First-principles data

- BiZn2VO6 (P-1): derived from AMSET without the carriers' screening of phonons (r2SCAN's bands fitted to HSE06's, with spin-orbit coupling), and from the phonons' Boltzmann equation (r2SCAN) dimensionless figure of merit at 900 K, optimised over electron concentration, with the phonon thermal conductivity scaled from 300 K 0.163
- BaS2 (C2/c): a photodiode's simulation (drift-diffusion, with HSE06's gap and AMSET on r2SCAN's bands) bandwidth (BW) as a photodiode 2.66 GHz, efficiency-bandwidth product 1.45 GHz, J_sat 1179.2 A/cm², quantum efficiency at a wavelength of 405 nm 55 %
- Ag2CdSiS4 (Pc): r2SCAN+rVV10 average volume per atom 21.9 Å3/atom
- La6N5 (R-3m): r2SCAN+rVV10 ΔH_f -1.47 eV/atom
- Cs2MgH4 (Pnma): r2SCAN+rVV10 theoretical E_g 4.23 eV
- Hg3BeS4 (I-42m): HSE theoretical direct band gap 1.41 eV
- Ca2Hf7O16 (R-3): Boltzmann equation in the hybrid HSE06 HSE06 BTE fraction of phonon thermal conductivity arising from intermode tunneling at 300 K 14.39 %, max/min LTC anisotropy at 300 K (DFT-HSE06 + BTE) 1.05, HSE06 lattice thermal conductivity along the least conductive direction at 300 K 4.27 W m-1 K-1, average fractional linewidth Γ/ω at T = 300 K from the HSE06 phonon BTE 2.82 %, average κ_L at 300 K (HSE06, BTE) 4.42 W m-1 K-1
- Fe23C6 (Fm-3m): r²SCAN modulus of rigidity 89 GPa, Young's modulus 236 GPa
- CaNi5Si2 (I4/mmm), spin-orbit: if heavy: anisotropic Eliashberg theory in r2SCAN T_c (anisotropic Eliashberg, r2SCAN, any SOC correction included) 0.0 K
- AlGe (F-43m): r²SCAN net spin moment 0.00 μB/atom
- SrTa8O14 (Pbam): AMSET without the carriers' screening of phonons (r2SCAN's bands fitted to HSE06's, with spin-orbit coupling) relative contribution of polar optical phonons to hole scattering in the pure crystal at 600 K 96 %, p-type power factor anisotropy at 600 K (AMSET, best-axis peak over worst-axis value at the same doping) 2.2, (S²σ)_max for hole doping along the highest-PF axis (AMSET, T = 600 K) 1.9 μW/(cm K²), AMSET-predicted p-type electrical conductivity at a carrier density of 10¹⁹ cm⁻³ and T = 600 K 1 S/cm, AMSET carrier mobility at a p-type doping level of 10¹⁹ cm⁻³ and T = 600 K 0.0 cm2/V·s
- Sr2Ga2S5 (Pbca): r²SCAN ΔH_f -1.61 eV/atom
- L1₂-ordered Pt3Ag: r²SCAN ρ_calc 18.42 g cm⁻³, E_compound − E_competing phases 44 meV/atom, cohesion energy 4.97 eV/atom, total density of states (TDOS) at E_F 0.81 per eV per atom
- Ga8GeO14 (Pmc21): r²SCAN modulus of rigidity 54 GPa, Young's modulus 139 GPa
- SmI3·9H2O (Pmmn): HSE06+D3 ΔH_f -1.19 eV/atom
- Na2PdP (Cmcm): r2SCAN+rVV10 (remark: the magnetic order is undecided) largest atomic magnetic moment 0.10 μ_B, saturation magnetization 0.05 T, Fermi-level spin polarization magnitude 20 %, energy of the lowest non-ferromagnetic order relative to the ferromagnetic state 2 meV per magnetic atom